{"compound": "(110) NbNiAl2 surface", "space_group": "#123", "system": "8.0 Å thick", "method": "hybrid DFT (HSE06)", "remark": "doubtful: it includes the strain energy of another functional's geometry", "surface energy [J/m²]": 1.96}
{"compound": "Ba5SrO6", "space_group": "#12", "method": "hybrid DFT (HSE06)", "mean distance from O to its 6 nearest neighbours [Å]": 2.736}
{"compound": "Ag2Cu3Al2", "space_group": "C2/m", "system": "(001) surface, 6.9 Å film", "method": "DFT (PBEsol)", "remark": "doubtful", "work function [eV]": 4.27}
{"compound": "(100) Ir4Ni surface", "space_group": "#87", "system": "11.9 Å thick", "method": "PET-OMat-S (machine-learned potential)", "surface energy [J/m²]": 3.11}
{"compound": "(010) ordered AlAs0.5Sb0.5 surface", "space_group": "#166", "system": "3.8 Å thick", "method": "hybrid DFT (HSE06)", "remark": "doubtful: it includes the strain energy of another functional's geometry", "surface energy [J/m²]": 0.38}
{"compound": "(101) Rb2PdI6 surface", "space_group": "#87", "system": "12.7 Å thick", "method": "LAK", "electron affinity [eV]": 5.12}
{"compound": "Fe2S3N", "space_group": "#6", "method": "DFT (PBEsol)", "density [g/cm³]": 5.309, "mean distance to the nearest neighbour [Å]": 1.988, "lattice constant a [Å]": 4.243, "lattice constant b [Å]": 3.161, "lattice constant c [Å]": 5.175, "β of the conventional cell [°]": 90.43}
{"compound": "Ge8S3Se3Te2", "space_group": "Cm", "system": "sheet, 1 layer", "method": "HISS", "calculated band gap [eV]": 1.74}